Simulation summary

crystal & space group & theory & bulk modulus [GPa] \\
\hline
VCo$_{2}$Si$_{3}$ & R3m & PET-OMat-S (machine-learned potential) & 169 \\